Q: What does DFT-PBEsol give for ordered Ba0.5Sr0.5TiO3 [Fm-3m] (remark: doubtful: the cell and its end members may not have kept one structure)?
A: The formation energy referenced to the I4/mcm phases of SrTiO3 and BaTiO3 is 7.929 meV per atom.